Computed values

gaseous 4-ClC6H4NH2, name: 4-chloroaniline by ωB97M-V without VV10//ωB97X-D3(BJ) => permanent electric dipole moment 3.20 D, mean electronic polarisability at zero frequency 14.4 Å3
gaseous Al(hmds)(C7H13N)H2 (C7H13N has SMILES C1CN2CCC1CC2), from the crystal with space group P21/c, 4 formula units per primitive cell, hypothetical packing copied from the Ga analogue by rev-vdW-DF2 => dipole moment magnitude 6.04 D, Al-N bond length (avg.) 1.959 Å
gaseous As(tBu)Cl2 by PBE0-D3(BJ) => total dipole moment 3.03 D, HOMO eigenvalue -7.37 eV, calculated frontier orbital energy gap 6.08 eV, ZPE 326.3 kJ/mol, standard entropy S° at 298 K 413 J/(mol K), strongest IR band position (harmonic) 379 1/cm
gaseous SeH(NCO), name: hydrido(isocyanato)selenium by ωB97M-V without VV10//ωB97X-D3(BJ) => permanent electric dipole moment 2.43 D
gaseous InMe2(NH2) by PBE0-D3(BJ) => total dipole moment 0.43 D, HOMO eigenvalue -6.58 eV, calculated frontier orbital energy gap 6.01 eV, ZPE 249.8 kJ/mol, standard entropy S° at 298 K 380 J/(mol K), strongest IR band position (harmonic) 592 1/cm
gaseous SiCl4 by PBE0-D3(BJ) => total dipole moment 0.00 D, HOMO eigenvalue -9.56 eV, calculated frontier orbital energy gap 8.68 eV, ZPE 19.2 kJ/mol, standard entropy S° at 298 K 332 J/(mol K), strongest IR band position (harmonic) 619 1/cm
gaseous NbF4 by ωB97X-D3(BJ) => magnitude of the dipole moment 0.01 D
an isolated pair of neutral K and In atoms, lowest electronic state found, positive if the In end is positive by scalar-relativistic r²SCAN => electric dipole moment at an internuclear distance of 1.2 Å -5.94 D, electric dipole moment at an internuclear distance of 1.3 Å -6.51 D, electric dipole moment at an internuclear distance of 1.4 Å -6.86 D, electric dipole moment at an internuclear distance of 1.5 Å -7.05 D, electric dipole moment at an internuclear distance of 1.6 Å -7.12 D, electric dipole moment at an internuclear distance of 1.8 Å -7.11 D
isolated Ga⁰–Y⁰ atom pair, lowest-energy state found, μ > 0 for Y(δ+) polarity by scalar-relativistic r²SCAN => electric dipole moment at an internuclear distance of 2.2 Å 3.31 D, electric dipole moment at an internuclear distance of 2.4 Å 1.96 D
gaseous Ru(OAc)2 by PBE0-D3(BJ) => total dipole moment 0.13 D, HOMO eigenvalue -6.14 eV, calculated frontier orbital energy gap 3.72 eV, ZPE 271.8 kJ/mol, standard entropy S° at 298 K 430 J/(mol K), strongest IR band position (harmonic) 1534 1/cm
isolated S⁰–Tc⁰ atom pair, lowest-energy state found, μ > 0 for Tc(δ+) polarity by scalar-relativistic r²SCAN => electric dipole moment at an internuclear distance of 2 Å 3.69 D
gaseous Ru3(CO)12, from the crystal with space group P21/c, 4 formula units per primitive cell by rev-vdW-DF2 => dipole moment magnitude 0.01 D, lowest normal-mode frequency (harmonic) 26 1/cm, Ru-C bond length (avg.) 1.929 Å, mean Ru-Ru bond length 2.864 Å
isolated Zn⁰–Br⁰ atom pair, lowest-energy state found, μ > 0 for Br(δ+) polarity by scalar-relativistic r²SCAN => electric dipole moment at an internuclear distance of 2 Å -1.18 D, electric dipole moment at an internuclear distance of 2.2 Å -2.03 D
gaseous Mo(C5Me5)(NtBu)Cl2, from the crystal with space group P212121, 4 formula units per primitive cell by rev-vdW-DF2 => dipole moment magnitude 5.79 D, Mo-Cl bond length (avg.) 2.353 Å, Mo-N bond length (avg.) 1.730 Å, Mo-C bond length (avg.) 2.403 Å
gaseous RuO3, name: ruthenium trioxide by ωB97M-V without VV10//ωB97X-D3(BJ) => permanent electric dipole moment 0.00 D, mean electronic polarisability at zero frequency 6.50 Å3
gaseous InCl2(dmp), dmp: 3-dimethylaminopropyl by PBE0-D3(BJ) => total dipole moment 6.46 D, HOMO eigenvalue -7.42 eV, calculated frontier orbital energy gap 6.65 eV, ZPE 449.2 kJ/mol, standard entropy S° at 298 K 466 J/(mol K), strongest IR band position (harmonic) 3022 1/cm